[HISS] Mo4AuGeC2 (space group P-6m2), -0.8% uniaxial strain along [11-20]: density of states within about 0.2 eV of the Fermi level = 0.373 states/eV per atom, energy relative to the unstrained cell = 0.725 meV/atom, uniaxial stress, positive in tension = -2.151 GPa
[PBEsol] Zr-Zn-Pb-Al compound ZrZnPbAl (space group Pmmm): density of states within about 0.2 eV of the Fermi level = 0.456 states/eV per atom
[LDA] Zr-Au-Sn compound Zr6AuSn (space group Pm-3): density of states within about 0.2 eV of the Fermi level = 0.654 states/eV per atom
[r²SCAN+D3(BJ)-ATM] Sc-Ir compound Sc4Ir3 (space group R-3m), -1% uniaxial strain along [11-20]: density of states within about 0.2 eV of the Fermi level = 0.573 states/eV per atom
[LDA] Ca3Mg3In2Ga (space group P-62m) (remark: doubtful): density of states within about 0.2 eV of the Fermi level = 0.526 states/eV per atom
[PBEsol] Ba-Ca-Al compound BaCa2Al (space group Cmcm), on the lattice of BaCa2Sn: density of states within about 0.2 eV of the Fermi level = 1.154 states/eV per atom, shear modulus (Hill average) = 9.04 GPa, Young's modulus (Hill average) = 23.53 GPa, Poisson's ratio (Hill average) = 0.301, longitudinal speed of sound in a polycrystal = 3.459 km/s, transverse speed of sound in a polycrystal = 1.844 km/s
[LDA] Cr-Rh compound CrRh5 (space group P4/mmm), +2.4% uniaxial strain along [100]: density of states within about 0.2 eV of the Fermi level = 1.201 states/eV per atom
[HSEsol+SOC] ScTa5 (space group P-62m), at 1 GPa: density of states within about 0.2 eV of the Fermi level = 0.788 states/eV per atom
[mBEEF] Ce-Ni-Al compound CeNiAl2 (space group Cmcm): density of states within about 0.2 eV of the Fermi level = 1.028 states/eV per atom, spin polarisation near the Fermi level = 43.31 %, largest spin moment on one atom = 0.848 μB
[PBEsol] Ti (space group P6/mmm), +1.2% shear strain between [11-20] and [1-100]: density of states within about 0.2 eV of the Fermi level = 0.998 states/eV per atom, mean Fermi velocity = 2.274 10⁵ m/s, energy relative to the unstrained cell = 0.436 meV/atom, shear stress = 0.694 GPa
[r²SCAN] scandium bismuth selenide (Sc5BiSe4) (space group Immm): density of states within about 0.2 eV of the Fermi level = 0.562 states/eV per atom, shear modulus (Hill average) = 42.84 GPa, Young's modulus (Hill average) = 109.2 GPa, Poisson's ratio (Hill average) = 0.274, longitudinal speed of sound in a polycrystal = 4.904 km/s, transverse speed of sound in a polycrystal = 2.734 km/s
[r²SCAN] Au2LiSb (space group P4/mmm): density of states within about 0.2 eV of the Fermi level = 0.364 states/eV per atom, mean Fermi velocity = 7.449 10⁵ m/s